Calculated properties

| compound | symmetry | case | theory | remark | E_surf [J m-2] |
|---|---|---|---|---|---|
| monoclinic WO3 | P21/c | (100) surface | r²SCAN+U | - | 0.93 |
| (102)-oriented tetragonal ordered CdSe₀.₂₅S₀.₇₅ surface | I4̄2m | - | r2SCAN meta-GGA | - | 0.44 |
| (100)-oriented spinel CaIn₂S₄ surface | - | - | r2SCAN meta-GGA | may be polar | 0.65 |
| (145̄0)-oriented rhombohedral Re₄Al₃ surface | R3̄ | - | r2SCAN meta-GGA | - | 1.93 |
| RaSnF6 | R-3 | (11-20) surface | r2SCAN meta-GGA | - | 0.29 |
| (120)-oriented monazite-type SrCrO₄ surface | - | non-spin-polarized | r2SCAN meta-GGA | - | 0.43 |
| GeB2Te | I-42d | (100) surface | r2SCAN meta-GGA | may be polar | 0.90 |
| (010)-oriented orthorhombic Bi₂MoTe₂ surface | Pmm2 | - | r²SCAN+rVV10 | - | 0.22 |